- Ti-substituted 2H-MoS<sub>2</sub> (P63/mmc, 4.17% of Mo replaced, N_Ti = 7.7×10²⁰ cm⁻³), layered bulk, neutral dopants in a periodic supercell, undoped r2SCAN+rVV10 lattice parameters, without SOC: r2SCAN on r2SCAN+rVV10 geometries (remark: not checked against measurements; its carriers just fill a band of the ordered array, and might be free in a random alloy) E<sub>c</sub>(K) − E<sub>CBM</sub> in the undoped host 0.064 eV, doping-induced change in the energy of the K electron valley above the conduction band edge 0.008 eV